Simulation summary

[PBEsol] PbSn₄S₅ (I4/mmm), +0.75% biaxial strain parallel to (001): lattice constant a = 4.116 Å, lattice constant c = 28.85 Å, density = 5.725 g/cm³, mean distance to the nearest neighbour = 2.845 Å, shortest distance from S to its first shell of neighbours = 2.821 Å, longest distance from S to its first shell of neighbours = 2.951 Å; vs measured: unstrained PbSn4S5 (montesite): density = 5.66 g/cm³ (natural, massive; species status uncertain)
[PBE] zinc-blende SiGe (F-43m): lattice constant a = 5.600 Å, density = 3.810 g/cm³, mean distance to the nearest neighbour = 2.425 Å
[PBEsol] Sc₅YN₆ (C2/m), uniaxial strain ε = +1% along [100]: lattice constant a = 14.13 Å, lattice constant b = 3.202 Å, lattice constant c = 6.415 Å, density = 4.679 g/cm³, mean distance to the nearest neighbour = 2.222 Å, shortest distance from Y to its first shell of neighbours = 2.324 Å
[PBE] Sc₄YAl₂N₇ (R3m), pressure: 12 GPa: lattice constant a = 3.104 Å, lattice constant c = 52.96 Å, density = 4.744 g/cm³, mean distance to the nearest neighbour = 2.171 Å, shortest distance from Al to its first shell of neighbours = 2.103 Å, longest distance from Al to its first shell of neighbours = 2.106 Å
[PBE] AuPd₉In₂ (Cmmm), pressure: 6 GPa: lattice constant a = 5.612 Å, lattice constant b = 16.82 Å, lattice constant c = 3.987 Å, density = 12.22 g/cm³, mean distance to the nearest neighbour = 2.800 Å, mean distance from the Pd site to its 12 nearest neighbours = 2.810 Å
[PBE] Lu3NiGa5 (P-62m), +0.5% uniaxial strain along [0001]: lattice constant a = 6.781 Å, lattice constant c = 4.196 Å, density = 9.264 g/cm³, mean distance to the nearest neighbour = 2.685 Å, shortest distance from Lu to its first shell of neighbours = 2.768 Å, longest distance from Lu to its first shell of neighbours = 3.558 Å
[PBE] NdOCl (Cmme), uniaxial strain ε = +1% along [100]: lattice constant a = 5.718 Å, lattice constant b = 5.694 Å, lattice constant c = 6.886 Å, density = 5.798 g/cm³, mean distance to the nearest neighbour = 2.611 Å, shortest distance from O to its first shell of neighbours = 2.342 Å
[PBEsol] SnSi₃C₂Ge₂ (Amm2), pressure: 6 GPa: lattice constant a = 3.744 Å, lattice constant b = 6.265 Å, lattice constant c = 10.55 Å, density = 4.994 g/cm³, mean distance to the nearest neighbour = 2.038 Å, shortest distance from Si to its first shell of neighbours = 1.863 Å